| crystal | system | functional | remark | mean internuclear distance r of the bonds taking part in the stretch [Å] |
|---|---|---|---|---|
| amorphous SiO2 with 4.1 OH per nm² | band of the Si-O stretch of OH bonded to Si (mixed with the motion of the slab's own bonds; the lower in wavenumber of 2 such; one mode per cell) at the reacting site after the step O-H* + SiMe3(NMe2) → O-SiMe2(NMe2)* + CH4, 1.5 nm² cell | rev-vdW-DF2 | one small patch, and a learned potential made the glass; the product may have lower forms | 1.638 |